Simulation summary

Re3Ge (Pm-3n)
functional: rev-vdW-DF2
density of states within about 0.2 eV of the Fermi energy: 0.964 states/eV per atom

PbSi2C2 (R3m)
functional: r2SCAN+rVV10
density of states within about 0.2 eV of the Fermi energy: 0.180 states/eV per atom

Ge₅Si₄C (#44), biaxially strained by -1.5% in the (001) plane
functional: r²SCAN
density of states within about 0.2 eV of the Fermi energy: 0.042 states/eV per atom
strain energy: 5.194 meV per atom
average in-plane normal stress (+ tensile, − compressive): -2.865 GPa

GaB₂NSb₂ (#156)
functional: LDA+SOC
density of states within about 0.2 eV of the Fermi energy: 0.085 states/eV per atom